Computed values

CH3C(O)O adsorbed on Ru(10-15); optB88-vdW//rev-vdW-DF2 (remark: the same calculation in rev-vdW-DF2 missed its lab check); ΔEf (vs. CH4(g), H2O(g), H2(g)): 0.19 eV
gaseous RhMe3⁺, doublet, cation of: trimethylrhodium; ωB97X-D3(BJ); Hirshfeld atomic charge of Rh: 0.70 e; Hirshfeld charge q(CH3) of each methyl ligand: 0.10 e; Hirshfeld spin on Rh: 0.92; Hirshfeld spin population of each methyl group bound to the central atom: 0.03
second transition state in the aqueous cleavage of the Si-N bond of Si(OSiH3)3-NHSiH3 (a cluster model of silicon oxynitride) by water (helped by H3PO4), 3 further explicit waters, etchant at 1 mol/L, associative path; at this point: H transfer; ωB97M-V/SMD//B3LYP-D4; Si-N Wiberg bond order (bond to the leaving group): 0.40; IAO charge on the central Si atom: 1.85 e; IAO charge on the leaving N: -0.93 e
amorphous phase of In-Ga-Zn-O with 2:1:1 cation stoichiometry, In atom (with a share of the trapped electrons; neighbours O at 2.06, 2.08 and 2.18 Å; nearest metal In at 2.81 Å; 1.26 Å from the defect) at an O vacancy (charge 0; the missing O was bonded to 2 In and 2 Zn; nearest metals In at 1.3 Å, In at 1.8 Å, Zn at 2.3 Å, Zn at 2.7 Å and Ga at 3.5 Å); LAK ΔSCF on r2SCAN geometries (remark: not checked against measurements; a learned potential made the glass; includes a lasting rearrangement of the glass); ΔBE(In 3d) relative to the In mean in the defect-free film: -0.29 eV
a free-standing (001) film of 6 cation layers cut from polar orthorhombic (Pca21) Hf0.5Zr0.5O2, polar axis c, Hf and Zr in alternate planes, with 2 × (O added as a peroxide) on each face per 26 Å² cell, faces named by its polarization as cut; r2SCAN on r2SCAN+rVV10 geometries (remark: not checked against measurements; the film left that phase as it relaxed, and what it became depends on the search; rough, as the bare film leaves this phase); ΔE per O added as peroxide (from bare film + O2, ΔE < 0 favourable): 0.348 eV
pristine tungsten (100) surface, one impact of a neutral 15 eV He atom, incident along the normal, on a line that passes 0.55 Å from W at the top and 1.49 Å from W 1.5 Å below the top, slab at 0 K, depths below the host's highest atom, negative above it; r2SCAN molecular dynamics (remark: one trajectory, not a mean); substrate kinetic energy Ek at 14.3 fs: 0.78 eV; substrate kinetic energy Ek at 17 fs: 0.80 eV; substrate kinetic energy Ek at 22 fs: 0.79 eV; substrate kinetic energy Ek at 27 fs: 0.74 eV; substrate kinetic energy Ek at 29.5 fs: 0.71 eV; substrate kinetic energy Ek at 34.5 fs: 0.64 eV
neutral He atom interacting with a neutral La atom in vacuum, lowest electronic state found, relative to the separate atoms; scalar-relativistic ωB97M-V (remark: not checked against measurements); interatomic potential at 0.8 Å: 65.60 eV; interatomic potential at 0.9 Å: 43.08 eV; interatomic potential at 1 Å: 29.23 eV; interatomic potential at 1.1 Å: 20.31 eV; interatomic potential at 1.2 Å: 14.30 eV; interatomic potential at 1.3 Å: 10.08 eV
Si-face 4H-SiC(0001) with 1 ML of H in on-top sites, surface Si atom (bonded to 3 C, and to Hf of the adsorbate; 0.1 Å above the adsorbate-free surface's top heavy atom) beside the adsorbed product of the step Si-H* + HfCl4 → Si-HfCl3* + HCl, coverage 1.02 per nm²; r2SCAN on r2SCAN+rVV10 geometries (remark: the product may have lower forms); ground-state QTAIM charge of Si: 1.63 e; Bader charge on Si in the core-hole state, including the charge of the hole: 0.87 e
amorphous In-Ga-Zn oxide (In:Ga:Zn = 2:1:2), O atom (neighbours Ga at 1.96 Å (which has 5 O), Zn at 2.10 Å (5 O), In at 2.13 Å (5 O), Ga at 2.20 Å (4 O); 1.94 Å from the defect) at an O vacancy (charge +1; the missing O was bonded to 1 In and 2 Ga; nearest metals Ga at 1.7 Å, Ga at 1.9 Å, In at 2.6 Å, Ga at 3.1 Å and Zn at 3.4 Å); r²SCAN (remark: a learned potential made the glass; this form is never the stable one in HSE06); Ns↑ − Ns↓ in the atom's PAW sphere: 0.004 electrons; atomic p spin population (PAW sphere): 0.051 electrons
neutral Kr atom interacting with a neutral Sb atom in vacuum, lowest electronic state found, relative to the separate atoms; scalar-relativistic MP2 (remark: not checked against measurements); interatomic potential at 0.9 Å: 354.1 eV; interatomic potential at 1 Å: 228.6 eV; interatomic potential at 1.1 Å: 153.0 eV; interatomic potential at 1.2 Å: 104.9 eV; interatomic potential at 1.3 Å: 72.95 eV; interatomic potential at 1.4 Å: 50.98 eV
zincite (ZnO), Bi_Zn, in its lowest form at each charge; r²SCAN (remark: not checked against measurements); relaxation volume at charge +3, Fermi level at the top of the valence band: 23.7 Å3; trace of the relaxation volume tensor for q = +3, EF at the CBM: 28.7 Å3; dE_f/dε_∥ ((001) biaxial strain, tension positive, charge state +3, EF = E_VBM): -310 meV/%; strain derivative of the defect formation energy under uniaxial tension along [100], charge state +3, Fermi level at the VBM: -82 meV/%
Si2Cl6 adsorbed on Si-terminated CoSi2(111) precovered with 2.7 Co per nm², 1.12 nm² cell; rev-vdW-DF2 (remark: this method missed its lab check on clean surfaces; it binds differently on the clean surface); ΔΔE_ads vs. clean surface (positive = weaker binding): -0.60 eV
gas-phase reaction MoF3 → MoF2 + F; CCSD(T)//PBE0-D3(BJ); bond dissociation enthalpy at 298 K: 521.4 kJ mol⁻¹
interstitial H near the interface of amorphous Al2O3 on amorphous InGaZnO4, 2.2 Å into the amorphous InGaZnO4 from interface 2, bonded to 1 O at charge +1, bonded to 1 In at charge -1, Fermi level at the VBM of amorphous InGaZnO4, against H2 molecules; r²SCAN (remark: one site in one model; not checked against measurements); E^f (q = +1): -2.22 eV; E^f (q = -1): 2.72 eV
orthorhombic Nb2P [Pmma, no. 51]; optB88-vdW//rev-vdW-DF2 (remark: not checked against measurements); ΔfH at T = 298 K, harmonic, referenced to Nb(s) + black P: -0.806 eV atom⁻¹
monoclinic As2Te3, Mg_i; r2SCAN+rVV10; net atomic charge of Mg from Bader analysis, defect charge state +2: 1.61 e
neutral S atom interacting with a neutral Nb atom in vacuum, lowest electronic state found, spin-unrestricted; scalar-relativistic r2SCAN; Nα − Nβ at R = 1.1 Å: 1; Nα − Nβ at R = 1.3 Å: 3; Nα − Nβ at R = 1.4 Å: 3; Nα − Nβ at R = 1.5 Å: 3; Nα − Nβ at R = 1.6 Å: 3; Nα − Nβ at R = 1.8 Å: 3
gas-phase dissociation CuCp(OH) → CuCp + OH; r2SCAN-D4//ωB97X-D3(BJ) (remark: not checked against measurements; the double hybrid and the other functionals disagree); bond dissociation energy D_0: 3.42 eV
the gas-phase dissociative electron attachment e⁻ + HfCl(NH3) → Hf(NH3) + Cl⁻; ωB97M-V//ωB97X-D3(BJ) (remark: not checked against measurements); thermochemical reaction threshold ΔE(0 K): 2.03 eV
diamond cubic Si, Nb_i, charge +2, spin 3/2, about Td symmetry, nucleus: Si with 4 Si at 2.34 to 2.36 Å, 4.83 Å from the atom with the most spin, mean of 4 alike; HSE06 (remark: sensitive to the k-mesh; rough, as it's sensitive to the k-mesh; the isotropic part lacks core polarization); smallest-magnitude principal value of the ²⁹Si hyperfine tensor: -7.67 MHz; median-magnitude eigenvalue of A(²⁹Si): -7.67 MHz; largest-magnitude principal component of A(²⁹Si): -12.0 MHz
amorphous InGaZnO4 of low density (5.24 g/cm³), In atom (bonded to 6 O at 2.13 to 2.37 Å), defect-free, quenched sample 8; LAK on r2SCAN geometries (remark: such values missed their lab check, which had only other elements; a learned potential made the glass); ¹¹⁵In NQCC (C_Q): 137 MHz
baddeleyite-type HfO2, H_i, charge +1, C1 symmetry, local vibrational mode: the highest of 2, mainly a stretch of O-H; r²SCAN; harmonic frequency: 3485 cm⁻¹; harmonic frequency with the defect's H replaced by D: 2534 cm⁻¹; harmonic vibrational frequency with ¹⁸O substituted for ¹⁶O at an O site 0.98 Å from the defect H atom: 3474 cm⁻¹
Cu2O(100) with 5.6 bridging OH per nm² (a model of copper's native oxide), reaction O-H* + RuO4 → O-RuO3(OH)*, 1.43 nm² cell, gas at 10 Pa; transition-state theory on optB88-vdW//r2SCAN+rVV10 (remark: r2SCAN+rVV10 missed its lab check on sticking probabilities; a lower path may exist; a structure isn't fully relaxed; its electronic state is in doubt; the path was followed in a higher electronic state); log10 of the backward rate constant (s⁻¹) at 250 °C: 8.5
YAG (Y3Al5O12) [Ia-3d], interstitial C; r²SCAN (remark: this charge state isn't settled); net atomic charge of C from Bader analysis, defect charge state 0: -0.31 e